First-principles data

* Ni8Ge (I4/mmm, tetragonal): r²SCAN+rVV10 volume per atom 10.7 Å^3/atom
* Sn3AuCa3 (C2/m, monoclinic): r2SCAN volume per atom 27.6 Å^3/atom
* Ni2NaGe (P6_3/mmc, hexagonal): r2SCAN volume per atom 17.8 Å^3/atom
* LaRb3Sb2O6 (P-3m1, trigonal): r²SCAN+rVV10 volume per atom 20.9 Å^3/atom
* Gd2CoSn6 (Cmmm): r2SCAN volume per atom 24.5 Å^3/atom
* ZnSc2N (P6_3/mmc, hexagonal): r2SCAN volume per atom 15.8 Å^3/atom
* Bi6Ba6O17 (Immm, orthorhombic): r2SCAN volume per atom 17.3 Å^3/atom
* SrCaTi2Ge2O10 (P21): r²SCAN+rVV10 volume per atom 12.3 Å^3/atom